DFT results

| crystal | space group | theory | result |
|---|---|---|---|
| CuMn$_2$Pd$_9$ | P4/mmm | DFT-r2SCAN | elastic constant (C11) 209 GPa; elastic constant (C12) 143 GPa; elastic constant (C13) 147 GPa; elastic constant (C33) 211 GPa; elastic constant (C44) 80.6 GPa; elastic constant (C66) 76.9 GPa |
| C$_{12}$H$_{16}$Cl$_2$N$_4$O$_5$ | P-1 | DFT-HSE06 | calculated least direct gap 3.67 eV; calculated band gap with spin-orbit coupling 3.64 eV |